Computed values

Co5AuSn2 (Amm2, No. 38)
functional: PET-OMat-S (machine-learned potential)
bulk elastic modulus: 139 GPa

Nb3TiO8 (Cmmm)
functional: r2SCAN
bulk elastic modulus: 255 GPa

In2GeSiO7 (Cm, No. 8)
functional: PBEsol
bulk elastic modulus: 130 GPa

Ga5AlSb6 (C222)
functional: PET-MAD-S 1.6 (machine-learned potential)
bulk elastic modulus: 49 GPa